Computed values

Zn2Ti3N (P4_132, cubic) (element: N, hole: whole) was studied in r²SCAN, with a whole hole (remark: may be 1 to 2 eV off in a magnet with no gap), where its N K-edge E0 (first inflection, FCH) equals 396.9 eV, its position of the first N K-edge XANES peak (full core hole) equals 400.4 eV and its position of the most intense feature in the nitrogen K-edge spectrum calculated with a full 1s hole equals 400.4 eV.

Ti4ScN5 (Immm, orthorhombic) (element: N, hole: whole) was studied in r²SCAN, with a whole hole, where its N K-edge E0 (first inflection, FCH) equals 397.3 eV, its position of the first N K-edge XANES peak (full core hole) equals 398.8 eV, its full-core-hole (FCH) N 1s photoabsorption cross section at the lowest-energy peak equals 1.386 Mb and its position of the most intense feature in the nitrogen K-edge spectrum calculated with a full 1s hole equals 398.8 eV.